{"formula": "InGaAs2", "case": "primary knock-on arsenic atom, CuAu-ordered zinc blende structure, bonded to 2 Ga and 2 In, 144-atom cell at 0 K, kicked along [1 -0.15 -0.7], 42° from pointing at a bonded neighbour, on a line that passes 1.1 Å from the As atom 4.2 Å ahead, one trajectory after a recoil of 15.7 eV", "xc": "r2SCAN molecular dynamics", "E_pot(t = 61.71 fs) − E_pot(perfect crystal) [eV]": 8.88, "E_pot(t = 89.68 fs) − E_pot(perfect crystal) [eV]": 9.12, "E_pot(t = 133.34 fs) − E_pot(perfect crystal) [eV]": 11.34, "E_pot(t = 200.84 fs) − E_pot(perfect crystal) [eV]": 11.73, "E_pot(t = 304.04 fs) − E_pot(perfect crystal) [eV]": 11.72, "E_pot(t = 451.29 fs) − E_pot(perfect crystal) [eV]": 10.18}
{"formula": "AlSb", "sg": "F-43m", "case": "primary knock-on antimony atom, primary knock-on atom with 4 bonds to Al, given 14.3 eV of kinetic energy along [0.32 -0.48 1], 26° from head-on with a bonded neighbor, aimed 1.2 Å wide of the Al atom 2.4 Å ahead, one 144-atom simulation at 0 K", "xc": "r2SCAN molecular dynamics", "E_pot(t = 7.58 fs) − E_pot(perfect crystal) [eV]": 0.67, "E_pot(t = 10 fs) − E_pot(perfect crystal) [eV]": 1.17, "E_pot(t = 15.01 fs) − E_pot(perfect crystal) [eV]": 2.44, "E_pot(t = 23.33 fs) − E_pot(perfect crystal) [eV]": 3.64, "E_pot(t = 35.27 fs) − E_pot(perfect crystal) [eV]": 4.20, "E_pot(t = 50.4 fs) − E_pot(perfect crystal) [eV]": 5.90}
{"formula": "InGaZnO4", "case": "primary knock-on oxygen atom, layered, Ga/Zn-ordered structure, axes b < a < c, bonded to 2 Ga and 2 Zn, 182-atom cell at 0 K, kicked about 3° off [-100], 58° from pointing at a bonded neighbour, on a line that passes 0.5 Å from the Ga atom 3.9 Å ahead, one trajectory after a recoil of 24.8 eV", "xc": "HSE06 on r2SCAN geometries", "remark": "not checked against measurements; may be off, as a trajectory didn't conserve energy well", "trajectory's peak potential energy above that of the defect-free crystal [eV]": 19.34}
{"formula": "GaP", "sg": "F-43m", "case": "primary knock-on phosphorus atom, primary knock-on atom with 4 bonds to Ga, given 17.2 eV of kinetic energy along [0.17 -1 0.01], 48° from head-on with a bonded neighbor, aimed 1.6 Å wide of the Ga atom 4.2 Å ahead, one 144-atom simulation at 0 K", "xc": "RPBE on r2SCAN geometries", "remark": "not checked against measurements", "trajectory's peak potential energy above that of the defect-free crystal [eV]": 12.22}